First-principles data

formula & symmetry & system & functional & remark & energy of substitution [eV] \\
\hline
TaCu₂Al & P4mm, No. 99 & Ga_{Al} center, 1 in every 8 substituted & optPBE-vdW & - & 0.38 \\
SrMnF5 & C2/c & O substituting for F (site 1 of 3), 1 in 20 & WC & not the ground state; doubtful: it includes the strain energy of another functional's geometry & 1.62 \\
Pd2AuAl & P4/mmm & Cu substituting for Pd, 1 in 16 & PET-MAD-S 1.6 (machine-learned potential) & - & 1.01 \\
Cr (chromium) & Pm3̄n, No. 223 & Si_{Cr} center (14-fold site), 1 in every 32 substituted & PBEsol & - & -0.87 \\
FeB4 & Pnnm & Ni substituting for Fe, 1 in 8 & HSE06 & - & 0.56 \\
Rh₂PdAl₃ & P4/mmm, No. 123 & Ni_{Pd} center, 1 in every 4 substituted & MACE-MPA-0 (machine-learned potential) & - & 0.48 \\
Rh₃CuGa₄ & C2/m, No. 12 & Co_{Rh} center (12-fold site), 1 in every 12 substituted & MACE-MPA-0 (machine-learned potential) & doubtful: it relaxed to a cell whose proportions differ from the given one's by over 8% & 0.81 \\
AlB2-type molybdenum diboride & - & Na_{Mo} center, 1 in every 18 substituted & PET-OMAD-S (machine-learned potential) & - & 0.64 \\
La₂YSb₂ & P4/mbm, No. 127 & Sn_{Sb} center, 1 in every 16 substituted & HSE06 & - & 0.74 \\
LiAlPb₂O₆ & R3, No. 146 & Cd_{Li} center, 1 in every 4 substituted & HSE06 & doubtful: it includes the strain energy of another functional's geometry & 2.11 \\
Heusler HfAu₂In & - & Mg_{In} center, 1 in every 8 substituted & PET-OMat-S (machine-learned potential) & - & -0.99 \\
Pd9AgBi2 & P4/mmm & Zn substituting for Pd (site 2 of 4), 1 in 18 & PBEsol & - & -0.20 \\
Pt₂Al & Pnma, No. 62 & Sn_{Al} center, 1 in every 8 substituted & PBEsol & - & 1.65 \\
Ba6PtS5 & C2/m & Cl substituting for S (site 3 of 3), 1 in 15 & rMS-RPBEl & doubtful: it includes the strain energy of another functional's geometry & 0.43 \\
Ba₂FeTaO₆ (barium iron tantalate) & Fm3̄m, No. 225 & Sn_{Fe} center, 1 in every 4 substituted & HSE06 & not the ground state; doubtful: it includes the strain energy of another functional's geometry & 0.75 \\
In₂Al₂N₃P & Pm, No. 6 & As_{N} center (site 1 of 3), 1 in every 12 substituted & PBEsol & - & 0.22 \\
K₂HgSiTe₄ & I4̄2m, No. 121 & In_{Hg} center, 1 in every 4 substituted & PBEsol & - & -0.08 \\
InAlO₃ & R3, No. 146 & Sn_{Al} center (site 2 of 2), 1 in every 8 substituted & LDA & doubtful: it includes the strain energy of another functional's geometry & 5.27 \\
Ga₇AsSb₆ & Imm2, No. 44 & Te_{Sb} center (site 3 of 3), 1 in every 12 substituted & SCAN+rVV10 & doubtful: it includes the strain energy of another functional's geometry & 0.30 \\
K₃SeO₄F & I4/mcm, No. 140 & H_{F} center, 1 in every 4 substituted & r²SCAN+D3(BJ) & - & 5.30 \\
zinc-blende gallium phosphide & - & Ga-site vanadium, 1 in every 27 substituted & r²SCAN+rVV10 & - & 0.69 \\
body-centered cubic molybdenum & - & Na_{Mo} center, 1 in every 32 substituted & PBEsol & doubtful & 3.16 \\
ScTaFe₄ & F4̄3m, No. 216 & Hf_{Ta} center, 1 in every 4 substituted & HSE06 & - & -0.51 \\
Mg₉InGa₂ & P4/mmm, No. 123 & Si_{Ga} center, 1 in every 8 substituted & HSE06 & - & 0.51 \\
EuCo₂P₂ & I4/mmm, No. 139 & Ni_{Co} center, 1 in every 10 substituted & PBEsol & - & 0.16 \\
L12 AuCu₃ & Pm3̄m, No. 221 & Pb_{Au} center, 1 in every 8 substituted & PBEsol & doubtful & 1.29 \\
Ta₂W₃TiC₆ & P4mm, No. 99 & N_{C} center (next to 4 Ta and 2 W), 1 in every 24 substituted & r²SCAN & - & -0.86 \\
ScAlTiO₅ & Cmc2₁, No. 36 & N_{O} center (site 4 of 5), 1 in every 30 substituted & r²SCAN & - & 5.44 \\
La₂Pd₃AgP₄ & C222, No. 21 & Cu_{Pd} center (4-fold site), 1 in every 9 substituted & r²SCAN & - & 0.77 \\
alpha-arsenic telluride & C2/m, No. 12 & Co_{Te} center (site 3 of 3), 1 in every 18 substituted & BEEF-vdW & doubtful & 1.78 \\
Ta₄V₉ & R3̄m, No. 166 & Mn_{V} center (6-fold site), 1 in every 36 substituted & SevenNet-0 (machine-learned potential) & - & -0.59 \\
Ba₂SrAu & P4/mmm, No. 123 & La_{Ba} center, 1 in every 16 substituted & r²SCAN & - & 0.22 \\